When a surface Ir atom (bonded to 9 Ir, and to Cl of the adsorbate; 1.2 Å below the adsorbate-free surface's top heavy atom) beside intact adsorbed HCl on Ir(111), with a quarter layer of O in fcc hollows (2×2) (coverage 0.98 per nm²) is calculated with r2SCAN on r2SCAN+rVV10 geometries (remark: at best metastable, as a reacted form is lower), the initial-state Bader charge of Ir (no core hole) is 0.03 e and the atoms-in-molecules (AIM) charge on Ir with the core vacancy present and its charge counted is -0.13 e.